First-principles data

Compound, System, Functional, Remark, Result
aqueous cleavage of the Si-O bond of Si(OH)3-OH by water (helped by H3PO4), "associative pathway, 3 additional explicit waters, etchant concentration 1 mol/L", PBE0-D3(BJ)/SMD//B3LYP-D4, this method missed its lab check, "G(reactant complex) − G(separated reactants) at 25 °C 16.3 kJ mol⁻¹; Gibbs energy change from the separated reactants to the first intermediate (adduct) at 25 °C 75.7 kJ mol⁻¹; ΔG of the second intermediate vs. separated reactants (adduct, 25 °C) 65.9 kJ mol⁻¹; G_rel of the product complex (25 °C, reference: infinitely separated reactants) 12.0 kJ mol⁻¹"
aqueous-phase scission of the Si-O linkage by HF₂⁻ in the Si(CH₃)₂(OH)-OH cluster representing an organosilicate low-κ dielectric, "associative pathway, 3 additional explicit waters, etchant concentration 1 mol/L", r²SCAN-D4/SMD//B3LYP-D4, this method missed its lab check, "G(reactant complex) − G(separated reactants) at 25 °C 9.0 kJ mol⁻¹; Gibbs free energy of the first transition state (Si-F bond formation and H transfer) relative to the separated reactants at 25 °C 62.4 kJ mol⁻¹; ΔG(INT) vs. separated reactants (adduct, 25 °C) 44.2 kJ mol⁻¹; free energy of the second transition state (Si–O bond breaking) relative to the isolated reactants at 25 °C 46.3 kJ mol⁻¹; G_rel of the product complex (25 °C, reference: infinitely separated reactants) 1.0 kJ mol⁻¹"
aqueous cleavage of the Si-N bond of Si(SiH3)(NH2)2-NHSiH3 (a cluster model of silicon-rich nitride) by water (helped by H3PO4), "associative pathway, 3 additional explicit waters, etchant concentration 1 mol/L", LC-ωPBE-D3(BJ)/SMD//B3LYP-D4, this method missed its lab check, "G(reactant complex) − G(separated reactants) at 25 °C -11.4 kJ mol⁻¹; Gibbs free energy change at 25 °C from the separated reactants to transition state 1 (Si-O bond-forming step) 21.9 kJ mol⁻¹; Gibbs energy change from the separated reactants to the first intermediate (adduct) at 25 °C -7.9 kJ mol⁻¹; ΔG(separated reactants → TS2) at 25 °C with 2 H transfers in TS2 -8.2 kJ mol⁻¹; ΔG of the second intermediate vs. separated reactants (adduct, 25 °C) -57.6 kJ mol⁻¹; G(TS3, H transfer) − G(isolated reactants) at 25 °C -18.0 kJ mol⁻¹"
wet-etch step in which H₃PO₄ in water breaks the Al-O bond of the Al₂O₃ cluster model Al(OH)₂(H₂O)-OAl(OH)₂(H₂O), "3 additional explicit waters, etchant concentration 1 mol/L, via initial coordination of the entering group to the metal", r²SCAN-D4/SMD//B3LYP-D4, "this method missed its lab check; includes the metal's uptake of water; the metal may hold too few waters; forms with a further bridge, which can be much lower, were left out", "G(reactant complex) − G(separated reactants) at 25 °C -26.6 kJ mol⁻¹; Gibbs free energy change at 25 °C from the separated reactants to transition state 1 (Al-O bond-forming step) -8.6 kJ mol⁻¹; Gibbs free energy change from the separated reactants to the bond-intact intermediate bearing a new non-water ligand on the metal center at 25 °C -69.5 kJ mol⁻¹; free energy of the second transition state (Al–O bond breaking) relative to the isolated reactants at 25 °C -21.7 kJ mol⁻¹; G_rel of the product complex (25 °C, reference: infinitely separated reactants) -51.9 kJ mol⁻¹"
oxidative attack of H₂O₂ together with HCl on the Si–Si bond of the silicon model cluster Si(SiH₃)(OH)₂-SiH₃ in water, "nonconcerted oxidation, 3 additional explicit H₂O, 1 M preformed etchant complex", PBE0-D3(BJ)/SMD//B3LYP-D4, this method missed its lab check, "G(reactant complex) − G(separated reactants) at 25 °C 5.5 kJ mol⁻¹; ΔG(INT) vs. separated reactants (adduct, 25 °C) 58.3 kJ mol⁻¹; ΔG(25 °C) for separated reactants → TS2 (Si–Si and O–O cleavage with Si–O formation and H transfer) 72.9 kJ mol⁻¹; G_rel of the product complex (25 °C, reference: infinitely separated reactants) -521.3 kJ mol⁻¹"
"the aqueous cleavage of the Si-Si bond of SiF-Si at a corner of a ten-atom cage cut from silicon and capped with H, as on a (111) face (a cluster model of silicon) by water", "3 further explicit waters, in pure water, associative path", ωB97M-V/C-PCM//B3LYP-D4, this method missed its lab check, "G(reactant complex) − G(separated reactants) at 25 °C 29.4 kJ mol⁻¹; Gibbs free energy change at 25 °C from the separated reactants to transition state 1 (Si-O bond-forming step) 84.2 kJ mol⁻¹; ΔG(INT) vs. separated reactants (adduct, 25 °C) 74.7 kJ mol⁻¹; G(TS2) − G(separated reactants) for Si–Si breaking with 2 H transfers at 25 °C 113.0 kJ mol⁻¹; G_rel of the product complex (25 °C, reference: infinitely separated reactants) -54.7 kJ mol⁻¹"
aqueous-phase reaction of HF with Si(OH)₃-SiH₃ (Si cluster model) that breaks the Si-Si bond, "associative pathway, 3 additional explicit waters, etchant concentration 1 mol/L", ωB97M-V/SMD//B3LYP-D4, this method missed its lab check, "G(reactant complex) − G(separated reactants) at 25 °C 17.9 kJ mol⁻¹; relative Gibbs free energy of TS1 (Si-F bond forming and 2 H transfers, 25 °C, separated reactants set to zero) 51.4 kJ mol⁻¹; ΔG(INT) vs. separated reactants (adduct, 25 °C) 38.3 kJ mol⁻¹; G(TS2) − G(separated reactants) for Si–Si breaking with 3 H transfers at 25 °C 71.5 kJ mol⁻¹; G_rel of the product complex (25 °C, reference: infinitely separated reactants) -122.7 kJ mol⁻¹"
the aqueous cleavage of the Si-O bond of Si(OSiH3)2(CH3)-OSiH3 (a cluster model of a low-k organosilicate) by water (helped by NH4⁺), "3 further explicit waters, etchant at 1 mol/L, associative path", ωB97M-V/C-PCM//B3LYP-D4, this method missed its lab check, "G(reactant complex) − G(separated reactants) at 25 °C 40.6 kJ mol⁻¹; relative Gibbs free energy of TS1 (Si-O bond forming and 2 H transfers, 25 °C, separated reactants set to zero) 130.9 kJ mol⁻¹; ΔG(INT) vs. separated reactants (adduct, 25 °C) 120.3 kJ mol⁻¹; G_rel of the product complex (25 °C, reference: infinitely separated reactants) 44.8 kJ mol⁻¹"
"OH⁻ attack on Zn(OH)(H₂O)₂–OZn(OH)(H₂O)₂ with Zn–O bond rupture in water (molecular model of indium, gallium, zinc or tin oxides such as IGZO or ITO)", "hydrolytic pathway, 1 M etchant, 3 added explicit waters", ωB97M-V/SMD//B3LYP-D4, "this method missed its lab check; includes the metal's uptake of water; the metal may hold too few waters; forms with a further bridge, which can be much lower, were left out", "G(reactant complex) − G(separated reactants) at 25 °C -33.7 kJ mol⁻¹; Gibbs energy of the transition state relative to the separated reactants (Zn-O forms and Zn-O breaks, 25 °C) 8.3 kJ/mol; G_rel of the product complex (25 °C, reference: infinitely separated reactants) -20.7 kJ mol⁻¹"
oxidation of the Si–H bond in the silicon cluster model Si(SiH₃)₂(OH)–H by HO₂⁻ in aqueous solution, multistep oxidation in 1 M etchant with 3 extra explicit solvent waters, DLPNO-CCSD(T)/CBS//B3LYP-D4 plus ωB97M-V/SMD solvation, this method missed its lab check, "G(reactant complex) − G(separated reactants) at 25 °C -14.4 kJ mol⁻¹; Gibbs free energy change at 25 °C from the separated reactants to transition state 1 (Si-O bond-forming step) 18.7 kJ mol⁻¹; ΔG(INT) vs. separated reactants (adduct, 25 °C) 5.0 kJ mol⁻¹; free energy of the second transition state (H–O bond forming, Si–H and O–O bonds breaking, hydrogen transfer) with respect to the isolated reactants at 25 °C 37.8 kJ mol⁻¹; G_rel of the product complex (25 °C, reference: infinitely separated reactants) -457.6 kJ mol⁻¹"
the aqueous oxidation of the Ge-H bond of GeH(SiH3)(OH)-H (a cluster model of SiGe) by H2O2, "3 further explicit waters, etchant at 1 mol/L, one-step oxidation", ωB97M-V/C-PCM//B3LYP-D4, this method missed its lab check, "G(reactant complex) − G(separated reactants) at 25 °C 22.1 kJ mol⁻¹; G_rel of the product complex (25 °C, reference: infinitely separated reactants) -362.3 kJ mol⁻¹"
Si-Si bond oxidation by peracetic acid in water (Si cluster model SiH₂F-SiH₃), multistep oxidation in 1 M etchant with 3 extra explicit solvent waters, ωB97M-V/C-PCM//B3LYP-D4, this method missed its lab check, "G(reactant complex) − G(separated reactants) at 25 °C 25.5 kJ mol⁻¹; relative Gibbs free energy of TS1 (Si-O bond forming and 2 H transfers, 25 °C, separated reactants set to zero) 47.5 kJ mol⁻¹; ΔG(INT) vs. separated reactants (adduct, 25 °C) 45.6 kJ mol⁻¹; ΔG‡ of TS2 measured from the separated reactants at 25 °C (Si–O formation with Si–Si and O–O scission and 2 H transfers) 87.0 kJ mol⁻¹; G_rel of the product complex (25 °C, reference: infinitely separated reactants) -511.6 kJ mol⁻¹"
the aqueous oxidation of the Si-Si bond of SiH2(OH)-SiH3 (a cluster model of silicon) by peracetic acid, "3 further explicit waters, etchant at 1 mol/L, multistep oxidation", ωB97M-V/SMD//B3LYP-D4, this method missed its lab check, "G(reactant complex) − G(separated reactants) at 25 °C 20.1 kJ mol⁻¹; ΔG(INT) vs. separated reactants (adduct, 25 °C) 74.2 kJ mol⁻¹; G_rel of TS2 (Si–O formation, Si–Si and O–O scission, 25 °C, zero at isolated reactants) 84.6 kJ mol⁻¹; G_rel of the product complex (25 °C, reference: infinitely separated reactants) -523.5 kJ mol⁻¹"
the aqueous cleavage of the Y-O bond of Y(OH)2(H2O)-OY(OH)2(H2O) (a cluster model of Y2O3) by H2O2 (keeping its O-O bond), "3 further explicit waters, etchant at 1 mol/L, a path on which the metal first binds the new group", ωB97M-V/SMD//B3LYP-D4, "this method missed its lab check; includes the metal's uptake of water; the metal may hold too few waters; forms with a further bridge, which can be much lower, were left out", "G(reactant complex) − G(separated reactants) at 25 °C -51.6 kJ mol⁻¹; Gibbs free energy change at 25 °C from the separated reactants to transition state 1 (Y-O bond-forming step) -40.5 kJ mol⁻¹; Gibbs energy change at 25 °C from the separated reactants to the first intermediate (bond uncleaved, metal bearing a new group other than water) -40.5 kJ mol⁻¹; ΔG(separated reactants → TS2) at 25 °C with 2 H transfers in TS2 -26.5 kJ mol⁻¹; Gibbs energy of the 2nd intermediate with respect to the infinitely separated reactants at 25 °C (bond retained, new group other than water coordinated to the metal) -75.2 kJ mol⁻¹; free energy at 25 °C of the third activated complex (cleavage of the Y-O bond) with the separated reactants taken as zero -23.5 kJ mol⁻¹"
the aqueous cleavage of the Si-O bond of Si(CH3)3-OSiH3 (a cluster model of a low-k organosilicate) by water (helped by NH4⁺), "3 further explicit waters, etchant at 1 mol/L, direct path with no adduct", PBE0-D3(BJ)/SMD//B3LYP-D4, this method missed its lab check, "G(reactant complex) − G(separated reactants) at 25 °C 25.3 kJ mol⁻¹; Gibbs energy of the transition state relative to the separated reactants (Si-O forms, Si-O breaks and H transfer, 25 °C) 120.1 kJ/mol; G_rel of the product complex (25 °C, reference: infinitely separated reactants) 33.2 kJ mol⁻¹"
the aqueous cleavage of the Si-O bond of Si(OSiH3)2F-OSiH3 (a cluster model of SiO2) by NH2O⁻, "3 further explicit waters, etchant at 1 mol/L, associative path", ωB97M-V/C-PCM//B3LYP-D4, this method missed its lab check, "G(reactant complex) − G(separated reactants) at 25 °C 23.2 kJ mol⁻¹; Gibbs free energy of the first transition state (Si-O bond formation and H transfer) relative to the separated reactants at 25 °C 38.2 kJ mol⁻¹; Gibbs energy change from the separated reactants to the first intermediate (adduct) at 25 °C -44.7 kJ mol⁻¹; Gibbs free energy of TS2 (Si–O bond formation) relative to the separated reactants at 25 °C 9.2 kJ mol⁻¹; ΔG of the second intermediate vs. separated reactants (adduct, 25 °C) -13.5 kJ mol⁻¹; free energy at 25 °C of the third activated complex (cleavage of the Si-O bond) with the separated reactants taken as zero 21.6 kJ mol⁻¹"
H₃PO₄-induced splitting of the Si–N bond in a water-solvated silicon nitride cluster (Si(NH₂)₂(OH)-NHSiH₃), "associative pathway, 3 additional explicit waters, etchant concentration 1 mol/L", ωB97M-V/C-PCM//B3LYP-D4, this method missed its lab check, "G(reactant complex) − G(separated reactants) at 25 °C -9.5 kJ mol⁻¹; relative Gibbs free energy of TS1 (Si-O bond forming and 3 H transfers, 25 °C, separated reactants set to zero) 22.1 kJ mol⁻¹; Gibbs energy change from the separated reactants to the first intermediate (adduct) at 25 °C -34.2 kJ mol⁻¹; relative Gibbs energy of TS2 (hydrogen transfer, 25 °C, separated reactants as zero) 10.2 kJ mol⁻¹; ΔG of the second intermediate vs. separated reactants (adduct, 25 °C) -35.8 kJ mol⁻¹; free energy at 25 °C of the third activated complex (cleavage of the Si-N bond) with the separated reactants taken as zero -22.5 kJ mol⁻¹"
"aq. H₂O₂ oxidation of Ge(SiH₃)₂(OH)-SiH₃ (Ge-Si bond, SiGe cluster model)", multistep oxidation in 1 M etchant with 3 extra explicit solvent waters, ωB97M-V/SMD//B3LYP-D4, this method missed its lab check, "G(reactant complex) − G(separated reactants) at 25 °C 19.3 kJ mol⁻¹; relative Gibbs free energy of TS1 (Si-O bond forming and 2 H transfers, 25 °C, separated reactants set to zero) 79.9 kJ mol⁻¹; IM1 Gibbs energy minus the sum of the isolated reactant Gibbs energies (bond unbroken, T = 25 °C) 51.1 kJ mol⁻¹; free energy of the second transition state (Ge–Si bond breaking) relative to the isolated reactants at 25 °C 82.3 kJ mol⁻¹; free-energy change at 25 °C from the separated reactants to the second intermediate (in which the bond is broken and the site left vacant) 45.1 kJ mol⁻¹; Gibbs energy of the third transition state relative to the separated reactants (Ge-O forms, O-O breaks and 2 H transfers, 25 °C) 104.5 kJ/mol"
the aqueous cleavage of the Si-O bond of Si(OH)3-OSiH3 (a cluster model of SiO2) by H2SO4, "3 further explicit waters, etchant at 1 mol/L, its parts already together, associative path", ωB97M-V/SMD//B3LYP-D4, this method missed its lab check, "G(reactant complex) − G(separated reactants) at 25 °C 13.4 kJ mol⁻¹; ΔG(INT) vs. separated reactants (adduct, 25 °C) 61.2 kJ mol⁻¹; free energy of the second transition state (Si–O bond breaking) relative to the isolated reactants at 25 °C 65.8 kJ mol⁻¹; G_rel of the product complex (25 °C, reference: infinitely separated reactants) 37.7 kJ mol⁻¹"
aqueous-phase reaction of HF with Si(SiH₃)F₂-SiH₃ (Si cluster model) that breaks the Si-Si bond, "no further explicit waters, etchant at 1 mol/L, direct path with no adduct", DLPNO-CCSD(T)/CBS//B3LYP-D4 plus ωB97M-V/SMD solvation, this method missed its lab check, "G(reactant complex) − G(separated reactants) at 25 °C 21.5 kJ mol⁻¹; Gibbs energy of the transition state relative to the separated reactants (Si-F forms, Si-Si breaks and H transfer, 25 °C) 180.0 kJ/mol; G_rel of the product complex (25 °C, reference: infinitely separated reactants) -127.9 kJ mol⁻¹"
Si–Ge bond cleavage in SiH(GeH₃)F-GeH₃ (a cluster model of SiGe) by HF₂⁻ in aqueous solution, "associative pathway, 3 additional explicit waters, etchant concentration 1 mol/L", PBE0-D3(BJ)/SMD//B3LYP-D4, this method missed its lab check, "G(reactant complex) − G(separated reactants) at 25 °C 28.6 kJ mol⁻¹; Gibbs energy change from the separated reactants to the first intermediate (adduct) at 25 °C 21.8 kJ mol⁻¹; G(INT2) − G(separated reactants) at 25 °C (bond broken, new group on the center) 53.7 kJ mol⁻¹; ΔG‡ of TS3 for Si–F formation with H transfer at 25 °C, measured from the separated reactants 55.2 kJ mol⁻¹; free-energy change for forming the third intermediate (cleaved bond, new group at the reaction centre) from the separated reactants at 25 °C 42.2 kJ mol⁻¹; Gibbs free energy of the fourth transition state (2 H transfers) relative to the separated reactants at 25 °C 40.9 kJ mol⁻¹"
aqueous Ge-H bond oxidation with AcOOH as the oxidant in the Ge(GeH₃)₂(SiH₃)-H cluster used to model SiGe, "microsolvated by 3 additional waters, 1 mol/L etchant, concerted oxidation", ωB97M-V/SMD//B3LYP-D4, this method missed its lab check, "G(reactant complex) − G(separated reactants) at 25 °C 20.4 kJ mol⁻¹; G_rel of the product complex (25 °C, reference: infinitely separated reactants) -341.4 kJ mol⁻¹"
the aqueous cleavage of the Si-O bond of SiH3-OSiH3 (a cluster model of hydrogen silsesquioxane) by HF with H3O⁺, "3 further explicit waters, etchant at 1 mol/L, its parts already together, associative path", DLPNO-CCSD(T)/CBS//B3LYP-D4 plus ωB97M-V/SMD solvation, this method missed its lab check, "G(reactant complex) − G(separated reactants) at 25 °C 35.2 kJ mol⁻¹; Gibbs energy change from the separated reactants to the first intermediate (adduct) at 25 °C 61.7 kJ mol⁻¹; ΔG of the second intermediate vs. separated reactants (adduct, 25 °C) 26.7 kJ mol⁻¹; G_rel of the product complex (25 °C, reference: infinitely separated reactants) 16.0 kJ mol⁻¹"
Ge–H bond-breaking reaction between HF and the Ge(GeH₃)F₂–H cluster model of Ge in water, "associative pathway, 3 additional explicit waters, etchant concentration 1 mol/L", r²SCAN-D4/SMD//B3LYP-D4, this method missed its lab check, "G(reactant complex) − G(separated reactants) at 25 °C 24.7 kJ mol⁻¹; Gibbs free energy of the first transition state (Ge-F bond formation and H transfer) relative to the separated reactants at 25 °C 22.4 kJ mol⁻¹; ΔG(INT) vs. separated reactants (adduct, 25 °C) 20.9 kJ mol⁻¹; ΔG‡ of TS2 (Ge–H scission with H transfer, 25 °C) measured from the separated reactants 90.8 kJ mol⁻¹; G_rel of the product complex (25 °C, reference: infinitely separated reactants) -11.1 kJ mol⁻¹"
the aqueous cleavage of the Si-O bond of SiH(OH)2-OSiH3 (a cluster model of hydrogen silsesquioxane) by H3PO4, "3 further explicit waters, etchant at 1 mol/L, associative path", LC-ωPBE-D3(BJ)/SMD//B3LYP-D4, this method missed its lab check, "G(reactant complex) − G(separated reactants) at 25 °C 18.7 kJ mol⁻¹; Gibbs free energy change at 25 °C from the separated reactants to transition state 1 (Si-O bond-forming step) 54.7 kJ mol⁻¹; Gibbs energy change from the separated reactants to the first intermediate (adduct) at 25 °C 45.9 kJ mol⁻¹; relative Gibbs energy of TS2 (hydrogen transfer, 25 °C, separated reactants as zero) 65.7 kJ mol⁻¹; ΔG of the second intermediate vs. separated reactants (adduct, 25 °C) 66.2 kJ mol⁻¹; free energy at 25 °C of the third activated complex (cleavage of the Si-O bond) with the separated reactants taken as zero 70.2 kJ mol⁻¹"
Ge–H oxidation reaction between GeH₃-H and CH3C(O)OOH in water, "microsolvated by 3 additional waters, 1 mol/L etchant, concerted oxidation", PBE0-D3(BJ)/SMD//B3LYP-D4, this method missed its lab check, "G(reactant complex) − G(separated reactants) at 25 °C 20.4 kJ mol⁻¹; G(TS) − G(separated reactants) at 25 °C for forming Ge-O and H-O while breaking Ge-H and O-O 105.0 kJ mol⁻¹; G_rel of the product complex (25 °C, reference: infinitely separated reactants) -339.9 kJ mol⁻¹"
"aqueous cleavage of the Si-O bond of Si(OH)-O at a corner of the prism Si6O9, on the edge between its two triangles, whose other corners bear H (a cluster model of SiO2) by F⁻", "associative pathway, 3 additional explicit waters, etchant concentration 1 mol/L", ωB97M-V/C-PCM//B3LYP-D4, this method missed its lab check, "G(reactant complex) − G(separated reactants) at 25 °C 12.2 kJ mol⁻¹; Gibbs free energy change at 25 °C from the separated reactants to transition state 1 (Si-F bond-forming step) 37.7 kJ mol⁻¹; ΔG(INT) vs. separated reactants (adduct, 25 °C) 12.5 kJ mol⁻¹; free energy of the second transition state (Si–O bond breaking) relative to the isolated reactants at 25 °C 52.6 kJ mol⁻¹; G_rel of the product complex (25 °C, reference: infinitely separated reactants) 13.1 kJ mol⁻¹"
Si–C bond scission by water in the low-k SiOCH cluster model SiF₃–CH₃ under aqueous conditions, "2 additional explicit water molecules, pure water, associative mechanism", ωB97M-V/C-PCM//B3LYP-D4, this method missed its lab check, "G(reactant complex) − G(separated reactants) at 25 °C 29.0 kJ mol⁻¹; Gibbs free energy change at 25 °C from the separated reactants to transition state 1 (Si-O bond-forming step) 31.3 kJ mol⁻¹; Gibbs energy change from the separated reactants to the first intermediate (adduct) at 25 °C 26.9 kJ mol⁻¹; relative Gibbs energy of TS2 (hydrogen transfer, 25 °C, separated reactants as zero) 52.8 kJ mol⁻¹; ΔG of the second intermediate vs. separated reactants (adduct, 25 °C) 54.5 kJ mol⁻¹; Gibbs energy of the third transition state relative to the separated reactants (Si-C breaks and 2 H transfers, 25 °C) 162.2 kJ/mol"
the aqueous cleavage of the Si-O bond of Si(OSiH3)2(CH3)-OSiH3 (a cluster model of a low-k organosilicate) by HF2⁻ with NH4⁺, "3 further explicit waters, etchant at 1 mol/L, its parts already together, associative path", PBE0-D3(BJ)/SMD//B3LYP-D4, this method missed its lab check, "G(reactant complex) − G(separated reactants) at 25 °C 31.3 kJ mol⁻¹; ΔG(INT) vs. separated reactants (adduct, 25 °C) 65.8 kJ mol⁻¹; G_rel of the product complex (25 °C, reference: infinitely separated reactants) 36.0 kJ mol⁻¹"
"aqueous cleavage of the Al-O bond of [C2H8AlO8]⁺ (SMILES O=C1[O][Al+:1](<-[OH2])(<-[OH2])(<-[OH2])(<-[OH2:2])[O]C1=O, between its mapped atoms) by water", "+3 explicit H2O, pure H2O, H2O exchange", DLPNO-CCSD(T)/CBS//B3LYP-D4 plus ωB97M-V/SMD solvation, this method missed its lab check, "G(reactant complex) − G(separated reactants) at 25 °C -10.7 kJ mol⁻¹; relative Gibbs free energy of the Al–O cleavage TS at 25 °C (separated reactants = 0) 26.5 kJ mol⁻¹; G_rel of the product complex (25 °C, reference: infinitely separated reactants) -15.0 kJ mol⁻¹"
aqueous-phase hydrolysis of the Ge-Si linkage by water in the GeHF₂-SiH₃ cluster representing SiGe, "3 additional explicit water molecules, pure water, associative mechanism", PBE0-D3(BJ)/SMD//B3LYP-D4, this method missed its lab check, "G(reactant complex) − G(separated reactants) at 25 °C 17.5 kJ mol⁻¹; Gibbs free energy of the first transition state (Ge-O bond formation and H transfer) relative to the separated reactants at 25 °C 64.8 kJ mol⁻¹; ΔG(INT) vs. separated reactants (adduct, 25 °C) 29.0 kJ mol⁻¹; G_rel of transition state 2 (H transfer and Ge–Si bond rupture, 25 °C, zero at the isolated reactants) 157.6 kJ mol⁻¹; G_rel of the product complex (25 °C, reference: infinitely separated reactants) 9.5 kJ mol⁻¹"
cleavage of the Ge–Sn bond by aqueous F⁻ in the GeH₃-SnH₃ cluster model of GeSn, "3 extra explicit H2O, [etchant] = 1 M, direct route, no adduct", LC-ωPBE-D3(BJ)/SMD//B3LYP-D4, this method missed its lab check, "G(reactant complex) − G(separated reactants) at 25 °C 33.3 kJ mol⁻¹; Gibbs energy of the first transition state relative to the separated reactants (Ge-F forms, Ge-O forms and Ge-Sn breaks, 25 °C) 139.8 kJ/mol; Gibbs free energy change from the separated reactants to the bond-cleaved intermediate bearing a new group on the central atom at 25 °C 125.9 kJ mol⁻¹; relative Gibbs energy of TS2 (hydrogen transfer, 25 °C, separated reactants as zero) 155.5 kJ mol⁻¹; G_rel of the product complex (25 °C, reference: infinitely separated reactants) 81.7 kJ mol⁻¹"